Computed values

* formation of SiH3SiH2SiH2* and HBr* from Si3H8* and Br* on Si-terminated MoSi2(10-11) (hexagonal phase): optB88-vdW//rev-vdW-DF2 (remark: not checked against measurements; the surface itself rearranges; a bond is so stretched that an adsorbate may be little more than its pieces) reaction energy (each species adsorbed separately) 0.62 eV
* the reaction Al(N(CH3)2)2(iPr-amd)* → Al(N(CH3)2)2* + iPr-amd* on Al-terminated Ni2Al3(10-11), iPr-amd: N,N'-diisopropylacetamidinate: optB88-vdW//rev-vdW-DF2 (remark: this method puts whole depositions too far uphill) reaction energy (each species adsorbed separately) -0.77 eV
* HCO(ads) → CH(ads) + O(ads) on the Ir(100) surface: rev-vdW-DF2 (remark: not checked against measurements) reaction energy (each species adsorbed separately) -0.26 eV
* vitreous TiO2, reaction Ti-O + HBr → Ti-Br + H-O of one molecule with one Ti-O bond, average of 2 typical bonds: r²SCAN+rVV10 (remark: this method missed its lab check on reaction energies; a learned potential made the glass; the search is unsure in glasses with a metal; many such bonds gave no path; at some sites the attacked bond doesn't fully break) reaction energy (from the free gas and the empty glass, negative if favourable) 1.69 eV
* splitting of Ru(C2H4)F4* into RuF4* + C2H4* on the mixed aluminum/ruthenium-terminated RuAl(110) surface: r²SCAN+rVV10//rev-vdW-DF2 (remark: this method puts whole depositions too far uphill; the energy of spin polarization is rev-vdW-DF2's; the slab's lower magnetic state isn't used) reaction energy (each species adsorbed separately) -0.53 eV
* reaction dmap* → CH3N(CH3)CH2C(CH3)O* + H* on Al/Cu-terminated θ-CuAl2(101), dmap: 1-dimethylamino-2-propoxide: RPBE//rev-vdW-DF2 (remark: not checked against measurements) reaction energy (each species adsorbed separately) 0.86 eV
* dissociation of adsorbed CHCHCCHC to adsorbed CHCCHC and CH on Si-terminated HfSi(210) (lattice constants b < c < a): r²SCAN+rVV10//rev-vdW-DF2 (remark: not checked against measurements) reaction energy (each species adsorbed separately) 0.69 eV
* dissociation of adsorbed dimethylacetamidine into adsorbed dimethylacetamidinate and adsorbed H on Co/Si-terminated CoSi2(110), HMe-amd: N,N'-dimethylacetamidine, Me-amd: N,N'-dimethylacetamidinate: rev-vdW-DF2 (remark: not checked against measurements) reaction energy (each species adsorbed separately) -0.25 eV
* Al(CH2CHCH2)(CH3)* → Al(CH2CHCH2)* + CH3* on Al-terminated NiAl(100): rev-vdW-DF2 (remark: this method puts whole depositions too far uphill) reaction energy (each species adsorbed separately) -0.45 eV
* amorphous Si2N2O with 1.7 NH2, 3.4 OH and 3.4 NH per nm², etch step (*NH)2(*O)SiF + HF(g) → (*NH)(*O)SiF2 + *NH2 (HF breaking the Si-N back bond, with a neighbouring group of the surface as the proton's relay), at a site where one Si atom starts bonded to F at 1.59, O at 1.64, N at 1.69, N at 1.71 Å, 1.18 nm² cell: r²SCAN+rVV10 (remark: not checked against measurements; its edge-sharing tetrahedra may be unusually reactive; one patch of a glass that a learned potential made; one site of one small amorphous model; the surface is metastable, as it has a lower form) reaction energy (from the separated reactants to the product) -1.34 eV
* the reaction HCOOH* → HCO* + OH* on Ru(10-15) precovered with 1.2 dmpd per nm², 1.69 nm² cell, dmpd: 2,4-dimethylpentadienyl: RPBE//rev-vdW-DF2 (remark: not checked against measurements) reaction energy (each species adsorbed separately) -0.79 eV
* otherwise clean AlN(10-10), reaction NH2* + H* → NH* + H2(g) (elimination from an adsorbed fragment; the group's H leaves with the other site's H) at two bonded surface atoms (Al-NH2 and N-H), 1.23 nm² cell: HSE06-D3(BJ)//r²SCAN+rVV10 (remark: not checked against measurements; the initial surface has a lower form; the surface rearranged as it relaxed) reaction energy (to the separated products, at the best site found) 3.99 eV